Calculated properties

[RPBE//r²SCAN+rVV10] fluorinated α-Al2O3(0001), with 10.2 F per nm², ligand transfer F* + SiCl4 → Cl* + SiFCl3, which hands Cl to a top Al atom (originally bonded to 2 O and 2 F), 1.37 nm² cell (remark: r2SCAN+rVV10 missed its lab check on barriers; the starting site has a lower form): activation barrier relative to the adsorbed state = 0.69 eV, transition-state energy vs. reactants at infinite separation = 1.15 eV, reverse barrier height referenced to the adsorbed products = 1.03 eV, effective activation energy Ea,eff (largest uphill climb from any state to a later one, desorption included) = 1.15 eV
[ωB97M-V//r²SCAN+rVV10] α-cristobalite SiO2(101) surface with a single-silanol density of 4.9 nm⁻², reaction O-Hf(C5H5)(NMe2)(OH)* + H2O → O-Hf(C5H5)(OH)2* + HNMe2 (co-reactant's ligand exchange; following O-H* + HfCp(NMe2)3 → O-Hf(C5H5)(NMe2)2* + HNMe2 and then O-Hf(C5H5)(NMe2)2* + H2O → O-Hf(C5H5)(NMe2)(OH)* + HNMe2; the grafted Hf is bonded to one O of the surface), surface supercell of 1.63 nm² (remark: r2SCAN+rVV10 missed its lab check on barriers): activation barrier relative to the adsorbed state = 0.28 eV, saddle-point energy relative to the separated reactants = -0.38 eV, Eb,rev referenced to the adsorbed products = 1.01 eV, maximum uphill energy along the full pathway through desorption, from any state to any later one = 0.84 eV
[HSE06-D3(BJ)//r²SCAN+rVV10] (111) surface of germanium with every outermost atom terminated by a single hydrogen atom, etch step (*Ge)3GeH + CF2(g) → (*Ge)2GeH-CF2-*Ge (CF2 inserting into the Ge-Ge back bond), in-plane cell area of 1.25 nm² (remark: r2SCAN+rVV10 missed its lab check on barriers): activation barrier relative to the adsorbed reactants = 0.90 eV, relative TS energy (separated reactants = 0) = 0.77 eV, backward barrier = 1.63 eV, overall activation energy (maximum energy increase from any state to any subsequent state) = 0.90 eV
[RPBE//r²SCAN+rVV10] Si(100)(2×1)-H, one H atop each dimer atom, etch step (*Si)2(*SiH)SiH + Cl2(g) → (*Si)(*SiH)SiHCl + *SiCl (Cl2 breaking the Si-Si back bond), cell area 1.18 nm² (remark: r2SCAN+rVV10 missed its lab check on barriers; a lower path may exist; other bonds change too; the saddle covers only part of the step): activation barrier relative to the adsorbed state = 0.65 eV, transition-state energy vs. reactants at infinite separation = 0.75 eV, barrier height for the reverse reaction = 1.96 eV, overall energy barrier (largest energy rise from any state to any later state) = 0.75 eV
[HSE06-D3(BJ)//r²SCAN+rVV10] amorphous HfO2 with 6.7 OH per nm², reaction O-H* + Ti(OiPr)4 → O-Ti(OiPr)3* + iPrOH (first ligand exchange), 1.19 nm² cell (remark: r2SCAN+rVV10 missed its lab check on barriers; crowded by its periodic images; one patch of a glass that a learned potential made): activation barrier relative to the adsorbed state = 0.48 eV, saddle-point energy relative to the separated reactants = -2.24 eV, Eb,rev referenced to the adsorbed products = 0.23 eV
[optB88-vdW//r²SCAN+rVV10] a-Si3N4 with an areal density of 4.3 per nm² for NH2 and 4.3 per nm² for NH, reaction N-H* + SiH3(NiPr2) → N-SiH2(NiPr2)* + H2 (SiH3(NiPr2) = (diisopropylamino)silane), supercell area of 1.16 nm² (remark: r2SCAN+rVV10 missed its lab check on barriers; a lower path may exist; its edge-sharing tetrahedra may be unusually reactive; one patch of a glass that a learned potential made; the slab has a lower form): activation energy from the adsorbed state = 1.40 eV, ETS − E(separated reactants) = 0.58 eV
[RPBE//r²SCAN+rVV10] stepped 4H-SiC(0001) surface with bilayer steps, H-terminated except at the reaction site, reaction SiH3CH3(g) → SiH2CH3* + H* (dissociative adsorption; SiH2CH3 goes to the C atom and H to the Si atom) at an atom of a step's edge and a top atom bonded to it (bare C and bare Si), surface supercell of 2.62 nm² (remark: r2SCAN+rVV10 missed its lab check on barriers): activation barrier relative to the adsorbed state = 0.28 eV, saddle-point energy relative to the separated reactants = 0.23 eV, reverse activation barrier Ea(rev) = 1.88 eV
[optB88-vdW//r²SCAN+rVV10] bare W(110), reaction SiMe2Cl2 → SiC2H6* + Cl* + Cl* (SiMe2Cl2 = dichlorodimethylsilane), 1.13 nm² cell (remark: r2SCAN+rVV10 missed its lab check on barriers): activation energy from the adsorbed state = 0.43 eV, ETS − E(separated reactants) = -0.29 eV
[HSE06-D3(BJ)//r²SCAN+rVV10] H-covered Si(001)-2×1, reaction SiHCl3(g) + H* → SiHCl2* + HCl(g) (exchange with a surface group; the two bonds swap partners) at a surface Ge atom next to Si, 2.36 nm² cell (remark: not checked against measurements): activation barrier relative to the adsorbed state = 1.75 eV, saddle-point energy relative to the separated reactants = 1.34 eV, Eb,rev referenced to the adsorbed products = 1.31 eV, maximum uphill energy along the full pathway through desorption, from any state to any later one = 1.75 eV
[ωB97M-V//r²SCAN+rVV10] AlN(10-10) surface with every top-layer Al capped by one NH2 and every top-layer N capped by one H, reaction N-AlMe(OiPr)* + NH3 + NH3 → N-Al(NH2)(OiPr)* + CH4 + NH3 (co-reactant's ligand exchange; following N-H* + AlMe2(OiPr) → N-AlMe(OiPr)* + CH4; the grafted Al is bonded to one N and one NH2 of the surface), surface supercell of 0.93 nm² (remark: r2SCAN+rVV10 missed its lab check on barriers; a higher saddle may lie on the way; the saddle covers only a later part of the step): activation barrier relative to the adsorbed state = 2.64 eV, saddle-point energy relative to the separated reactants = 1.77 eV, Eb,rev referenced to the adsorbed products = 2.61 eV, maximum uphill energy along the full pathway through desorption, from any state to any later one = 2.64 eV